DFT results

[r²SCAN+rVV10, for the best-conducting or the mean polarisation] ThAsPo3 (space group P4/nmm): lowest plasmon excitation energy (polarization-averaged or polarized along the best-conducting direction) = 14.85 eV
[r²SCAN, for the best-conducting or the mean polarisation] trigonal Mg2Au2Sn (space group P-3m1, No. 164): lowest plasmon excitation energy (polarization-averaged or polarized along the best-conducting direction) = 10.21 eV
[r²SCAN, for the best-conducting or the mean polarisation] tetragonal ordered Ba0.5Sr0.5Si2 (space group I-4m2, No. 119) (remark: above a zero of ε1 at 0.69 eV that is too damped to count): lowest plasmon excitation energy (polarization-averaged or polarized along the best-conducting direction) = 12.90 eV
[PBEsol, for the best-conducting or the mean polarisation] cubic LiMgTl2 (space group Fm-3m, No. 225), wavelength: 250, thickness: 10: lowest plasmon excitation energy (polarization-averaged or polarized along the best-conducting direction) = 9.95 eV
[r²SCAN+rVV10, for the best-conducting or the mean polarisation] orthorhombic HgI4 (space group C222, No. 21) (remark: above a zero of ε1 at 2.47 eV that is too damped to count): lowest plasmon excitation energy (polarization-averaged or polarized along the best-conducting direction) = 4.08 eV
[r²SCAN, for the best-conducting or the mean polarisation] Mg3NiPt2Sn3 (space group I-4m2) (remark: above a zero of ε1 at 2.95 eV that is too damped to count): lowest plasmon excitation energy (polarization-averaged or polarized along the best-conducting direction) = 14.85 eV
[r²SCAN, for the best-conducting or the mean polarisation] Mg3Hg (space group I4/mmm): lowest plasmon excitation energy (polarization-averaged or polarized along the best-conducting direction) = 10.46 eV
[r²SCAN, for the best-conducting or the mean polarisation] tetragonal SrMg3Ga (space group P4/nmm, No. 129): lowest plasmon excitation energy (polarization-averaged or polarized along the best-conducting direction) = 10.92 eV
[PBEsol, for the best-conducting or the mean polarisation] tetragonal CaThB4C4 (space group P4/m, No. 83), wavelength: 532, thickness: 10: lowest plasmon excitation energy (polarization-averaged or polarized along the best-conducting direction) = 17.55 eV
[r²SCAN, for the best-conducting or the mean polarisation] orthorhombic Li2MgIn3 (space group Pmma, No. 51): lowest plasmon excitation energy (polarization-averaged or polarized along the best-conducting direction) = 11.53 eV
[PBEsol, for the best-conducting or the mean polarisation] tetragonal Li4RhH4 (space group I4/m, No. 87), wavelength: 633, thickness: 10: lowest plasmon excitation energy (polarization-averaged or polarized along the best-conducting direction) = 2.60 eV
[r²SCAN+rVV10, for the best-conducting or the mean polarisation] beta-brass (CuZn) (space group Pm-3m, No. 221): lowest plasmon excitation energy (polarization-averaged or polarized along the best-conducting direction) = 2.53 eV
[r²SCAN+rVV10, for the best-conducting or the mean polarisation] orthorhombic YBH (space group Cmcm, No. 63) (remark: above a zero of ε1 at 2.20 eV that is too damped to count): lowest plasmon excitation energy (polarization-averaged or polarized along the best-conducting direction) = 16.88 eV
[PBEsol, for the best-conducting or the mean polarisation] Zr3InC (space group Pm-3m), wavelength: 450, thickness: 10: lowest plasmon excitation energy (polarization-averaged or polarized along the best-conducting direction) = 16.01 eV
[r²SCAN+rVV10, for the best-conducting or the mean polarisation] tetragonal Nb3Ga2 (space group P4/mbm, No. 127): lowest plasmon excitation energy (polarization-averaged or polarized along the best-conducting direction) = 19.29 eV
[r²SCAN, for the best-conducting or the mean polarisation] trigonal Nb2BTe2 (space group P-3m1, No. 164), wavelength: 633, thickness: 10: lowest plasmon excitation energy (polarization-averaged or polarized along the best-conducting direction) = 19.35 eV
[r²SCAN, for the best-conducting or the mean polarisation] Na2Li2Cu4S5 (space group R-3m), wavelength: 800, thickness: 10: lowest plasmon excitation energy (polarization-averaged or polarized along the best-conducting direction) = 2.00 eV
[PBEsol, for the best-conducting or the mean polarisation] tetragonal ThCoSi (space group I41md, No. 109), wavelength: 633, thickness: 10 (remark: above a zero of ε1 at 0.35 eV that is too damped to count): lowest plasmon excitation energy (polarization-averaged or polarized along the best-conducting direction) = 14.91 eV
[r²SCAN, for the best-conducting or the mean polarisation] SrRh2P2 (space group I4/mmm) (remark: above a zero of ε1 at 1.57 eV that is too damped to count): lowest plasmon excitation energy (polarization-averaged or polarized along the best-conducting direction) = 17.28 eV
[r²SCAN, for the best-conducting or the mean polarisation] trigonal Li8AlN (space group P3m1, No. 156): lowest plasmon excitation energy (polarization-averaged or polarized along the best-conducting direction) = 5.48 eV
[r²SCAN+rVV10, for the best-conducting or the mean polarisation] ZrCuSi (space group Pnma) (remark: above a zero of ε1 at 0.78 eV that is too damped to count): lowest plasmon excitation energy (polarization-averaged or polarized along the best-conducting direction) = 17.97 eV
[r²SCAN, for the best-conducting or the mean polarisation] tetragonal AgCu2S2 (space group P-421m, No. 113) (remark: above a zero of ε1 at 0.46 eV that is too damped to count): lowest plasmon excitation energy (polarization-averaged or polarized along the best-conducting direction) = 1.58 eV
[PBEsol, for the best-conducting or the mean polarisation] tetragonal BaPdAl (space group P4/nmm, No. 129), wavelength: 633, thickness: 10: lowest plasmon excitation energy (polarization-averaged or polarized along the best-conducting direction) = 9.67 eV
[r²SCAN+rVV10, for the best-conducting or the mean polarisation] tetragonal YThTe4Cl (space group I4mm, No. 107): lowest plasmon excitation energy (polarization-averaged or polarized along the best-conducting direction) = 15.92 eV
[r²SCAN+rVV10, for the best-conducting or the mean polarisation] cubic ordered LiHg0.5Zn0.5 (space group Fm-3m, No. 225): lowest plasmon excitation energy (polarization-averaged or polarized along the best-conducting direction) = 6.75 eV
[r²SCAN+rVV10, for the best-conducting or the mean polarisation] trigonal PdTeSe (space group P3m1, No. 156): lowest plasmon excitation energy (polarization-averaged or polarized along the best-conducting direction) = 19.76 eV
[r²SCAN, for the best-conducting or the mean polarisation] Ca2CoGa4Ge2 (space group I4/mmm) (remark: above a zero of ε1 at 0.64 eV that is too damped to count): lowest plasmon excitation energy (polarization-averaged or polarized along the best-conducting direction) = 14.53 eV
[PBEsol, for the best-conducting or the mean polarisation] ScMgCu2 (space group Fm-3m), wavelength: 250, thickness: 10 (remark: above a zero of ε1 at 3.51 eV that is too damped to count): lowest plasmon excitation energy (polarization-averaged or polarized along the best-conducting direction) = 12.85 eV
[PBEsol, for the best-conducting or the mean polarisation] hexagonal CaMgIn (space group P-62m, No. 189), wavelength: 300, thickness: 10 (remark: above a zero of ε1 at 0.97 eV that is too damped to count): lowest plasmon excitation energy (polarization-averaged or polarized along the best-conducting direction) = 10.80 eV
[r²SCAN+rVV10, for the best-conducting or the mean polarisation] tetragonal SrHgI (space group P4/nmm, No. 129): lowest plasmon excitation energy (polarization-averaged or polarized along the best-conducting direction) = 1.34 eV
[r²SCAN+D4, for the best-conducting or the mean polarisation] tetragonal HfTe (space group P4/nmm, No. 129), wavelength: 633, thickness: 10: lowest plasmon excitation energy (polarization-averaged or polarized along the best-conducting direction) = 18.52 eV
[r²SCAN+rVV10, for the best-conducting or the mean polarisation] Na4BaTe2 (space group Pm), wavelength: 1550, thickness: 10: lowest plasmon excitation energy (polarization-averaged or polarized along the best-conducting direction) = 1.49 eV